We ran r2SCAN on GdNi4B [P6/mmm] and found that its cell volume per atom is 12.3 Å^3/atom. We ran r2SCAN on La8CoZn2 [C2/m] and found that its cell volume per atom is 30.2 Å^3/atom. We ran r²SCAN+rVV10 on TlSbCl4 [P21/c] and found that its cell volume per atom is 28.1 Å^3/atom. When Fe3Ir [Immm] is calculated with r2SCAN, the cell volume per atom is 12.7 Å^3/atom. We ran r2SCAN on La3Y2Co2 [C2/m] and found that its cell volume per atom is 28.1 Å^3/atom. When TlFe2SnO6 [P1] is calculated with r²SCAN+U, the cell volume per atom is 11.8 Å^3/atom. When Ba3PbCl4F4 [P4mm] is calculated with r2SCAN, the cell volume per atom is 22.6 Å^3/atom. When InWO4Cl [C2/m] is calculated with r2SCAN, the cell volume per atom is 19.3 Å^3/atom. When La2CuSn4 [Amm2] is calculated with r2SCAN, the cell volume per atom is 26.9 Å^3/atom. We ran r2SCAN on Mg2Au5Ge [Cmmm] and found that its cell volume per atom is 17.4 Å^3/atom. We ran r2SCAN on ZrTi2Al4 [I4/mmm] and found that its cell volume per atom is 17.2 Å^3/atom. We ran r2SCAN on Sc3Pt2Ga4 [C2/m] and found that its cell volume per atom is 17.2 Å^3/atom. We ran r2SCAN on KLa5S8 [I-4] and found that its cell volume per atom is 24.5 Å^3/atom. We ran r²SCAN+rVV10 on Ba2Au3ZnSb4 [P-4m2] and found that its cell volume per atom is 26.3 Å^3/atom. We ran r2SCAN on Sr2MgZn3Ge4 [P-4m2] and found that its cell volume per atom is 20.9 Å^3/atom. When YbGa6 [P4/nbm] is calculated with r2SCAN, the cell volume per atom is 19.3 Å^3/atom.